Computed values

rhombohedral Ca2Rh3As in R-3m, neutral H_i, 24-atom simulation cell, with respect to the elemental phases
functional: DFT (r2SCAN)
defect formation energy: -0.20 eV

InGa5N5Sb in P3m1, neutral N vacancy (site 1 of 5), 36-atom cell, from the pure elements
functional: PET-OMAD-S (machine-learned potential)
defect formation energy: 2.35 eV

rhombohedral Sc4AuAg2In in R-3m, neutral Vac_Ag, 32-atom simulation cell, with respect to the elemental phases
functional: PET-MAD-S 1.6 (machine-learned potential)
defect formation energy: 1.04 eV

rhombohedral Ca4MgSe5 in R-3m, neutral Se_i, 40-atom simulation cell, with respect to the elemental phases
functional: hybrid DFT (HSE06)
defect formation energy: 1.89 eV

orthorhombic Ba4Ni in Fdd2, neutral Vac_Ba (13-fold site), supercell size: 30 atoms, chemical potential limit: Ni-rich
functional: r2SCAN+rVV10
remark: doubtful: it includes the strain energy of another functional's geometry
defect formation energy: 1.49 eV

monoclinic Sn2Ge5Si in Pm, neutral Vac_Sn (next to 2 Ge and 2 Si), 32-atom simulation cell, with respect to the elemental phases
functional: DFT (r2SCAN)
defect formation energy: 3.31 eV

trigonal TaNb3W2C3 in P3m1, neutral Ta_W (site 1 of 2), 36-atom simulation cell, with respect to the elemental phases
functional: BEEF-vdW
remark: doubtful: it includes the strain energy of another functional's geometry
defect formation energy: -0.79 eV

tetragonal ZrInAl2 in I-4m2, neutral In_Zr, 36-atom simulation cell, with respect to the elemental phases
functional: DFT (r2SCAN)
defect formation energy: 3.38 eV

rhombohedral Mg4Au2Sn in R-3m, neutral Mg_Au, 28-atom simulation cell, with respect to the elemental phases
functional: vdW-DF3-opt1
remark: doubtful: it includes the strain energy of another functional's geometry
defect formation energy: 1.57 eV

MgPt2Ga in P4/mmm, neutral Pt vacancy, 32-atom cell, from the pure elements
functional: r2SCAN+SOC
remark: doubtful: it includes the strain energy of another functional's geometry
defect formation energy: 1.71 eV

trigonal PtSeTe in P-3m1, neutral Vac_Se, 24-atom simulation cell, with respect to the elemental phases
functional: r2SCAN+D3(BJ)
defect formation energy: 1.75 eV

monoclinic HfVSi2O7 in C2, neutral Va_O (site 2 of 4), 33-atom simulation cell, with respect to the elemental phases
functional: r2SCAN+D3(BJ)-ATM
defect formation energy: 6.15 eV